Simulation summary

At the r2SCAN level, B substituting for N in Ti2CN in R-3m (1 in 7) shows an energy of substitution of 2.87 eV.
At the rVV10 level, substitutional nitrogen on the oxygen site (next to 2 Mg) in orthorhombic MgSn4GeO6 in Pmm2 (1/12 substitution) shows an energy of substitution of 4.29 eV.
According to PBE, substitutional nitrogen on the oxygen site (next to 1 Zr) in tetragonal ordered PbZr0.5Ti0.5O3 in P4mm (1/24 substitution) has an energy of substitution of 5.23 eV.
At the r2SCAN level, substitutional zinc on the indium site (next to 1 As and 3 P) in monoclinic In2B2AsP3 in Pm (1/8 substitution) (remark: doubtful: it includes the strain energy of another functional's geometry) shows an energy of substitution of -0.67 eV.
According to PET-OMat-S (machine-learned potential), substitutional selenium on the arsenic site in monoclinic In3AsSb2 in Cm (1/5 substitution) has an energy of substitution of -0.48 eV.
At the rSCAN level, substitutional lead on the indium site (site 1 of 2) in trigonal ordered In0.5Ga0.5Se0.75Te0.25 in P3m1 (1/8 substitution) (remark: doubtful: it includes the strain energy of another functional's geometry) shows an energy of substitution of 1.44 eV.
At the LDA level, substitutional arsenic on the selenium site (site 1 of 3) in trigonal SnPtSSe3 in P3m1 (1/12 substitution) (remark: doubtful: it includes the strain energy of another functional's geometry) shows an energy of substitution of 0.38 eV.
At the PBE level, substitutional oxygen on the nitrogen site (site 3 of 8) in monoclinic ordered Ge0.5Si2.5N4 in Pm (1/16 substitution) shows an energy of substitution of 0.02 eV.
According to PET-OMat-S (machine-learned potential), substitutional indium on the tin site in orthorhombic HfSn2GeO8 in Immm (1/4 substitution) has an energy of substitution of 2.12 eV.
According to MACE-MPA-0 (machine-learned potential), substitutional germanium on the aluminum site in trigonal AlBN2 in P3m1 (1/9 substitution) has an energy of substitution of 3.43 eV.
At the PBEsol level, Mo substituting for Bi in K2BiNbO6 in Fm-3m (1 in 4) shows an energy of substitution of -5.32 eV.
According to LDA, substitutional titanium on the chromium site (7-fold site) in monoclinic Cr5Te8 in C2/m (1/10 substitution) has an energy of substitution of -1.62 eV.
According to r2SCAN, substitutional tellurium on the phosphorus site in tetragonal ordered AlP0.25As0.5Sb0.25 in P-42m (1/4 substitution) has an energy of substitution of 1.25 eV.
At the PBEsol level, substitutional arsenic on the silicon site (site 1 of 10) in monoclinic GeSi5 in Cm (1/30 substitution) (remark: doubtful) shows an energy of substitution of 0.28 eV.
At the PBEsol level, substitutional iodine on the selenium site (site 1 of 2) in beta-NaFeO2-type LiGaSe2 (1/16 substitution) shows an energy of substitution of 1.31 eV.
At the PET-MAD-S 1.6 (machine-learned potential) level, substitutional phosphorus on the sulfur site (next to 3 Ta) in hexagonal TaWS4 in P-6m2 (1/16 substitution) (remark: doubtful: it includes the strain energy of another functional's geometry) shows an energy of substitution of 2.01 eV.
According to MACE-MPA-0+D3(BJ) (machine-learned potential), P substituting for Se (site 2 of 3) in InGa3TeSe3 in P3m1 (1 in 12) has an energy of substitution of 1.36 eV.
At the LDA level, Sb substituting for Te (site 2 of 4) in SnGe4STe4 in Cm (1 in 12) (remark: doubtful: it includes the strain energy of another functional's geometry) shows an energy of substitution of 0.54 eV.
According to r2SCAN, Re substituting for Cr in Rb3Cr2Cl9 in P63/mmc (1 in 4) has an energy of substitution of 3.61 eV.
According to PBEsol, substitutional gallium on the indium site (site 2 of 2) in bixbyite In2O3 in Ia-3 (1/16 substitution) has an energy of substitution of -0.40 eV.
According to r2SCAN+rVV10, substitutional phosphorus on the tellurium site in trigonal Ti3Se4Te2 in P-3m1 (1/8 substitution) (remark: doubtful: it includes the strain energy of another functional's geometry) has an energy of substitution of 0.57 eV.
At the PET-OMAD-S (machine-learned potential) level, substitutional gallium on the silicon site (10-fold site) in orthorhombic TiTaSi4 in F222 (1/24 substitution) shows an energy of substitution of 0.48 eV.
According to PBEsol, In substituting for Si (site 2 of 2) in Y2Si2O7 in P21/m (1 in 8) has an energy of substitution of 7.68 eV.
According to r2SCAN, Ge substituting for Sb in AuSb2 in Pa-3 (1 in 16) (remark: doubtful: it includes the strain energy of another functional's geometry) has an energy of substitution of 0.35 eV.